Computed values

bare tungsten(110) versus amorphous SiO2, OH coverage 4.1 nm⁻², initial uptake of dicarbonyl(cyclopentadienyl)(ethyl)ruthenium with no inhibitor, precursor at 10 Pa / transition-state theory on rev-vdW-DF2//r2SCAN+rVV10 (no better than guessing on published processes) (remark: this method missed its lab check on sticking probabilities; first steps on ideal surfaces, not a film's selectivity; one patch of a glass that a learned potential made; the slab has a lower form; this approach missed its lab check on selectivity; uptake on SiO2 is rough; uptake on W(110) may be too high) / log10 of the uptake rate on W(110) over that on SiO2 (150 °C): 6.7 / log10 of the uptake rate on W(110) over that on SiO2 (250 °C): 6.4 / log10 of the uptake rate on W(110) over that on SiO2 (350 °C): 6.2